Simulation summary

LaYLuScO6 (R3) by SevenNet-l3i5 (machine-learned potential) → G_Hill 56.07 GPa, Hill Young's modulus EH 144.4 GPa, C11 230.2 GPa, C12 91.84 GPa, C13 56.53 GPa, C33 171.9 GPa
ordered Hf0.5Zr0.5Si (Pmc2_1) by SevenNet-0 (machine-learned potential) → G_Hill 59.31 GPa, Hill Young's modulus EH 156.5 GPa
SnPbSi4Ge6 (C2) by GFN1-xTB (tight binding) → G_Hill 28.84 GPa, Hill Young's modulus EH 75.94 GPa, highest Γ-point phonon frequency of the simulation cell 437.1 cm-1
Ba3CdO4 (Pm-3m) by MACE-MPA-0 (machine-learned potential) → G_Hill 35.25 GPa, Hill Young's modulus EH 90.18 GPa, highest Γ-point phonon frequency of the simulation cell 241.9 cm-1, Hill-averaged Poisson ratio 0.279, vL (polycrystal) 4.348 km/s, shear sound speed (polycrystalline) 2.406 km/s
Fe3MnNi2 (P4/mmm) by PET-OMat-S (machine-learned potential) → G_Hill 86.63 GPa, Hill Young's modulus EH 215.9 GPa, C11 298.7 GPa, C12 3.74 GPa, C13 114.2 GPa, C33 217.5 GPa
HgS3Sb (P-1) by MACE-MPA-0+D3(BJ) (machine-learned potential) → G_Hill 12.67 GPa, Hill Young's modulus EH 32.98 GPa, Hill-averaged Poisson ratio 0.302
Al2As3B2Sb (Cm) by SevenNet-l3i5 (machine-learned potential) → G_Hill 32.80 GPa, Hill Young's modulus EH 83.43 GPa, Hill-averaged Poisson ratio 0.272, Vickers hardness predicted by an empirical model 4.953 GPa, vL (polycrystal) 4.824 km/s, shear sound speed (polycrystalline) 2.701 km/s
Ba2Co3O6Sr (C2) by PET-OMat-S (machine-learned potential) → G_Hill 28.26 GPa, Hill Young's modulus EH 76.06 GPa, highest Γ-point phonon frequency of the simulation cell 570.9 cm-1, energy of mixing ΔE_mix (reference states: BaCoO2 and SrCoO2, both in space group P3121) 2.105 meV per atom, Hill-averaged Poisson ratio 0.346, vL (polycrystal) 4.792 km/s